| crystal | space group | system | theory | calculated band gap [eV] |
|---|---|---|---|---|
| In₄AsP₃ | Pm3̄m | uniaxial [110] strain of +2% | GGA-PBEsol | 0.00 |